Computed values

[r2SCAN+rVV10] Pd(111) on SrO(001) (rock salt structure) (remark: this method failed a lab check: a work of adhesion's change between two substrates): work of separation = 1.13 J m⁻², metal–substrate work of adhesion W_a (not exceeding 2σ_metal) = 1.13 J m⁻², equilibrium wetting angle θ_eq = 114 deg
[r2SCAN+rVV10] orthorhombic Pt2Ge3(100) on cubic TbNiSb(110): closest atomic contact across the interface = 2.38 Å, interface dipole barrier = 1.07 eV
[r2SCAN+rVV10 with HSE06 band edges] monolayer α-In2Se3 (tetrahedral In down) on Ta2Se (remark: this method failed a lab check: a barrier's change between two contacts, against spectra): n-type SBH = 0.119 eV, p-type SBH = 1.42 eV
[r2SCAN+rVV10] rhombohedral InGaZnO4(11-20) on rhombohedral Bi2Te2Se(0001): work of separation = 0.414 J m⁻², closest atomic contact across the interface = 3.01 Å, interface dipole barrier = 0.556 eV